{"compound": "LiThAsO", "space_group": "P4/nmm", "method": "r2SCAN shifted to the HSE06 gap", "theoretical absorption threshold measured from the band-gap energy [eV]": 0.19, "energy at which direct absorption first reaches 10 per micrometre [eV]": 2.54, "linear absorption coefficient (direct transitions, 589 nm) [per μm]": 6.7, "ideal PCE at 0.5 μm absorber thickness (direct transitions only) [%]": 27.0}
{"compound": "K2PbUTe4", "space_group": "P2/m", "method": "r2SCAN+rVV10 shifted to the HSE06 gap", "theoretical absorption threshold measured from the band-gap energy [eV]": 0.42, "energy at which direct absorption first reaches 10 per micrometre [eV]": 2.32, "linear absorption coefficient (direct transitions, 589 nm) [per μm]": 1.1, "ideal PCE at 0.5 μm absorber thickness (direct transitions only) [%]": 18.0}
{"compound": "Sr2PdTiO6", "space_group": "P21/c", "method": "r2SCAN shifted to the HSE06 gap", "theoretical absorption threshold measured from the band-gap energy [eV]": 0.10, "energy at which direct absorption first reaches 10 per micrometre [eV]": 2.96, "linear absorption coefficient (direct transitions, 589 nm) [per μm]": 0.00, "ideal PCE at 0.5 μm absorber thickness (direct transitions only) [%]": 13.0}
{"compound": "AuSO4 (gold(II) sulfate)", "space_group": "C2/c", "method": "r2SCAN shifted to the HSE06 gap", "theoretical absorption threshold measured from the band-gap energy [eV]": 0.07, "energy at which direct absorption first reaches 10 per micrometre [eV]": 2.48, "linear absorption coefficient (direct transitions, 589 nm) [per μm]": 0.00, "ideal PCE at 0.5 μm absorber thickness (direct transitions only) [%]": 6.0}
{"compound": "AgCd2PaO6", "space_group": "C2/m", "method": "r2SCAN shifted to the HSE06 gap", "theoretical absorption threshold measured from the band-gap energy [eV]": 0.11, "energy at which direct absorption first reaches 10 per micrometre [eV]": 2.88, "linear absorption coefficient (direct transitions, 589 nm) [per μm]": 0.00, "ideal PCE at 0.5 μm absorber thickness (direct transitions only) [%]": 7.9}
{"compound": "ordered Cd0.5Zn0.5O", "space_group": "Cmc21", "method": "r2SCAN shifted to the HSE06 gap", "theoretical absorption threshold measured from the band-gap energy [eV]": 0.09, "energy at which direct absorption first reaches 10 per micrometre [eV]": 2.38, "linear absorption coefficient (direct transitions, 589 nm) [per μm]": 8.7, "ideal PCE at 0.5 μm absorber thickness (direct transitions only) [%]": 30.4}
{"compound": "Ruddlesden-Popper Ba3Zr2S7", "space_group": "I4/mmm", "method": "r2SCAN+rVV10 shifted to the HSE06 gap", "theoretical absorption threshold measured from the band-gap energy [eV]": 0.40, "energy at which direct absorption first reaches 10 per micrometre [eV]": 2.49, "linear absorption coefficient (direct transitions, 589 nm) [per μm]": 0.81, "ideal PCE at 0.5 μm absorber thickness (direct transitions only) [%]": 17.4}
{"compound": "Cm2CF2", "space_group": "P-3m1", "method": "r2SCAN shifted to the HSE06 gap", "theoretical absorption threshold measured from the band-gap energy [eV]": 0.06, "energy at which direct absorption first reaches 10 per micrometre [eV]": 1.98, "linear absorption coefficient (direct transitions, 589 nm) [per μm]": 14, "ideal PCE at 0.5 μm absorber thickness (direct transitions only) [%]": 26.4}
{"compound": "CuAu-ordered Ga0.5Al0.5As", "method": "r2SCAN shifted to the HSE06 gap", "theoretical absorption threshold measured from the band-gap energy [eV]": 0.11, "energy at which direct absorption first reaches 10 per micrometre [eV]": 2.92, "linear absorption coefficient (direct transitions, 589 nm) [per μm]": 2.4, "ideal PCE at 0.5 μm absorber thickness (direct transitions only) [%]": 21.5}
{"compound": "Pb3Te2I2", "space_group": "C2/m", "method": "r2SCAN+rVV10 shifted to the HSE06 gap", "theoretical absorption threshold measured from the band-gap energy [eV]": 0.15, "energy at which direct absorption first reaches 10 per micrometre [eV]": 2.14}
{"compound": "Sr2MgTe3", "space_group": "Pnma", "method": "r2SCAN+rVV10 shifted to the HSE06 gap", "theoretical absorption threshold measured from the band-gap energy [eV]": 0.51, "energy at which direct absorption first reaches 10 per micrometre [eV]": 3.47, "linear absorption coefficient (direct transitions, 589 nm) [per μm]": 0.00, "ideal PCE at 0.5 μm absorber thickness (direct transitions only) [%]": 4.6}
{"compound": "Ba2Ag5CmS6", "space_group": "C2/m", "method": "r2SCAN shifted to the HSE06 gap", "theoretical absorption threshold measured from the band-gap energy [eV]": 0.24, "energy at which direct absorption first reaches 10 per micrometre [eV]": 3.17, "linear absorption coefficient (direct transitions, 589 nm) [per μm]": 0.00, "ideal PCE at 0.5 μm absorber thickness (direct transitions only) [%]": 10.7}
{"compound": "AgSnCl6", "space_group": "C2/m", "method": "r2SCAN+rVV10 shifted to the HSE06 gap", "theoretical absorption threshold measured from the band-gap energy [eV]": 0.08, "energy at which direct absorption first reaches 10 per micrometre [eV]": 1.68, "linear absorption coefficient (direct transitions, 589 nm) [per μm]": 0.93, "ideal PCE at 0.5 μm absorber thickness (direct transitions only) [%]": 24.4}
{"compound": "TlSmP2Se6", "space_group": "P21", "method": "r2SCAN+rVV10 shifted to the HSE06 gap", "remark": "4f levels left out", "theoretical absorption threshold measured from the band-gap energy [eV]": 0.31, "energy at which direct absorption first reaches 10 per micrometre [eV]": 2.84, "linear absorption coefficient (direct transitions, 589 nm) [per μm]": 0.00, "ideal PCE at 0.5 μm absorber thickness (direct transitions only) [%]": 12.2}
{"compound": "RaFeRuO6", "space_group": "P312", "method": "r2SCAN+U shifted to the HSE06 gap", "theoretical absorption threshold measured from the band-gap energy [eV]": 0.42, "energy at which direct absorption first reaches 10 per micrometre [eV]": 2.39, "linear absorption coefficient (direct transitions, 589 nm) [per μm]": 1.6, "ideal PCE at 0.5 μm absorber thickness (direct transitions only) [%]": 22.8}
{"compound": "Ca2MnO4 (dicalcium manganate)", "space_group": "Cmce", "method": "r2SCAN+U shifted to the HSE06 gap", "theoretical absorption threshold measured from the band-gap energy [eV]": 0.24, "energy at which direct absorption first reaches 10 per micrometre [eV]": 3.48, "linear absorption coefficient (direct transitions, 589 nm) [per μm]": 0.00, "ideal PCE at 0.5 μm absorber thickness (direct transitions only) [%]": 5.2}
{"compound": "Rb2Ni3S4", "space_group": "Fmmm", "method": "r2SCAN shifted to the HSE06 gap", "theoretical absorption threshold measured from the band-gap energy [eV]": 0.38, "energy at which direct absorption first reaches 10 per micrometre [eV]": 2.91, "linear absorption coefficient (direct transitions, 589 nm) [per μm]": 0.00, "ideal PCE at 0.5 μm absorber thickness (direct transitions only) [%]": 8.2}
{"compound": "CaCoN3", "space_group": "C2/m", "method": "r2SCAN shifted to the HSE06 gap", "theoretical absorption threshold measured from the band-gap energy [eV]": 0.27, "energy at which direct absorption first reaches 10 per micrometre [eV]": 2.56, "ideal PCE at 0.5 μm absorber thickness (direct transitions only) [%]": 20.5}
{"compound": "GaRhTaO6", "space_group": "P42nm", "method": "r2SCAN shifted to the HSE06 gap", "theoretical absorption threshold measured from the band-gap energy [eV]": 0.18, "energy at which direct absorption first reaches 10 per micrometre [eV]": 1.79, "linear absorption coefficient (direct transitions, 589 nm) [per μm]": 15, "ideal PCE at 0.5 μm absorber thickness (direct transitions only) [%]": 24.3}
{"compound": "Cs2Sn2SeS2", "space_group": "C2/m", "method": "r2SCAN+rVV10 shifted to the HSE06 gap", "theoretical absorption threshold measured from the band-gap energy [eV]": 0.20, "energy at which direct absorption first reaches 10 per micrometre [eV]": 1.79, "linear absorption coefficient (direct transitions, 589 nm) [per μm]": 19, "ideal PCE at 0.5 μm absorber thickness (direct transitions only) [%]": 25.0}
{"compound": "Sr2AuP", "space_group": "R-3m", "method": "r2SCAN+rVV10 shifted to the HSE06 gap", "theoretical absorption threshold measured from the band-gap energy [eV]": 0.22, "energy at which direct absorption first reaches 10 per micrometre [eV]": 1.77, "linear absorption coefficient (direct transitions, 589 nm) [per μm]": 16, "ideal PCE at 0.5 μm absorber thickness (direct transitions only) [%]": 23.7}
{"compound": "LaSb3S6", "space_group": "P21/m", "method": "r2SCAN+rVV10 shifted to the HSE06 gap", "theoretical absorption threshold measured from the band-gap energy [eV]": 0.43, "energy at which direct absorption first reaches 10 per micrometre [eV]": 2.67, "linear absorption coefficient (direct transitions, 589 nm) [per μm]": 1.9, "ideal PCE at 0.5 μm absorber thickness (direct transitions only) [%]": 18.3}
{"compound": "BeZnGe2As4", "space_group": "I-4", "method": "r2SCAN shifted to the HSE06 gap", "theoretical absorption threshold measured from the band-gap energy [eV]": 0.36, "energy at which direct absorption first reaches 10 per micrometre [eV]": 2.27, "linear absorption coefficient (direct transitions, 589 nm) [per μm]": 5.0, "ideal PCE at 0.5 μm absorber thickness (direct transitions only) [%]": 21.3}
{"compound": "Ag(O2)F", "space_group": "P21", "method": "r2SCAN+rVV10 shifted to the HSE06 gap", "theoretical absorption threshold measured from the band-gap energy [eV]": 0.02, "energy at which direct absorption first reaches 10 per micrometre [eV]": 2.25, "linear absorption coefficient (direct transitions, 589 nm) [per μm]": 4.0, "ideal PCE at 0.5 μm absorber thickness (direct transitions only) [%]": 24.8}